Within r2SCAN+U, BaCaMoF7 in P2_1/c, No. 14 is found to have a formation enthalpy of -3.65 eV atom⁻¹.

Na2PdH2 in I4/mmm, No. 139 was studied in r²SCAN, where its mean Na Bader volume equals 9.4 Å^3, its mean Pd Bader volume equals 27.0 Å^3 and its mean H Bader volume equals 12.3 Å^3.

Na3Cr2PaSe6 in C2/m, No. 12 was studied in r²SCAN, where its worst-axis ρ0λ equals 699 ×10⁻¹⁶ Ω m² and its transport spin polarization equals 100 %.

TlNiTc2O8 in C2/m, No. 12 was studied in r2SCAN+U, where its worst-axis ρ0λ equals 170 ×10⁻¹⁶ Ω m² and its transport spin polarization equals -100 %.

Ta3B2S in P63/mmc was studied in r²SCAN, where its V/N equals 13.3 Å³/atom.

Ra3In2MoO9 in P-3m1, No. 164 was studied in HSE06, where its theoretical direct gap Eg^dir equals 3.10 eV, its theoretical E_gap with SO coupling equals 2.92 eV and its theoretical Eg^dir (with SOC) equals 3.01 eV.

Within r²SCAN, SrAgAl3 in Cmcm, No. 63 is found to have a hyperbolic bandwidth of 0.00 eV and an interband ε2 averaged over 800–2500 nm of 36.

Fe6RhSi in P4/mmm, No. 123 was studied in r²SCAN, where its formation enthalpy equals -0.13 eV atom⁻¹.

VCr5Ir6 in Immm, No. 71 was studied in r²SCAN, where its principal component of the electric field gradient at the vanadium site equals -1.38 ×10²¹ V/m², its V quadrupolar asymmetry parameter ηQ equals 0.46, its V NQCC (absolute value) equals 1.73 MHz and its highest ν_NQR(V) equals 0.362 MHz.

Within r2SCAN+U shifted to the HSE06 gap, wattersite Hg5CrO6 is found to have a theoretical blueshift of the absorption onset from the bandgap of 0.41 eV, a direct absorption onset at α = 10 μm⁻¹ of 2.91 eV, an α_dir(589 nm) of 0.00 per μm and a limiting efficiency of a 0.5-micrometre-thick solar cell based on the direct absorption spectrum of 11.7 %.

Within r²SCAN, La3O3Se in R-3, No. 148 is found to have a pressure derivative of the band gap of 17.6 meV/GPa, a theoretical hydrostatic deformation potential of the gap (dE_g/dlnV) of -1.48 eV, a theoretical dE_g^dir/d ln V of -0.93 eV and an incompressibility K of 83.7 GPa.

Within r2SCAN+rVV10, Ag3I2F in Cmcm is found to have an electron effective mass parallel to the layers of 0.28 mₑ, an electron density-of-states effective mass of 0.33 mₑ, a CB effective density of states at room temperature of 4.8e+18 cm^-3, a spacing of the two lowest CBs of 1.38 eV, a mh* of 1.5 mₑ and an intralayer hole effective mass of 2.5 mₑ.